When the (10-1) surface of Ta2VO3(AsO4)3 (Cc) is calculated with r²SCAN+rVV10, the electron affinity Eea calculated with a semilocal XC functional is 6.81 eV and the ionization potential (semilocal DFT) is 9.06 eV.
When GdScTeO6 (P321) is calculated with HSE06, the calculated smallest valence-to-conduction band separation at the same k-point is 5.20 eV.
We ran r²SCAN on orthorhombic SnTa₂O₆ (Pnma) and found that its ΔEf is -2.69 eV/atom.
We ran r²SCAN+rVV10 on monoclinic CsRbAgNbS₄ (C2/c) and found that its electron density-of-states effective mass is 5.33 m_e, its DOS effective mass md* for holes is 4.25 m_e, its smallest splitting between the lowest and next conduction bands near the conduction band minimum is 0.01 eV, its minimum directional electron effective mass is 2.33 m_e, its largest principal value of the conduction-band effective mass tensor is 12.57 m_e and its energy separation between the CBM and the opposite-spin conduction band edge is 0.00 eV.
We ran the study of a defect (r²SCAN+rVV10, against HSE06's band edges) on Zn on Ga's site in defect chalcopyrite HgGa2S4 (I-4) and found that its energy of formation of the defect with the Fermi energy at the gap centre, in the growth limit that favours it is 0.65 eV.
We ran r²SCAN on SrCuSi (P63/mmc) and found that its ΔEf is -0.38 eV/atom.
We ran HSE06 on Al9O(TeO6)4(OH) (Cm) and found that its calculated energy gap is 4.12 eV.
We ran a learned potential, on slabs that it relaxed and DFT didn't on tetragonal TiVCoHg (P4/nmm) and found that its ⟨γ⟩_Wulff (MLIP-relaxed slabs, not DFT-relaxed) is 1.63 J m⁻², its relative area of the predominant {hkl} family on the equilibrium crystal shape (ECS), from MLIP-optimized slabs without DFT reoptimization is 41 %, its flatness of the Wulff construction from slabs optimized with a machine-learned interatomic potential and not with DFT is 1.66, its equilibrium crystal shape (ECS) elongation from MLFF-relaxed slabs without DFT relaxation is 1 and its Wulff shape sphericity (MLIP-relaxed slabs, no DFT relaxation) is 0.89.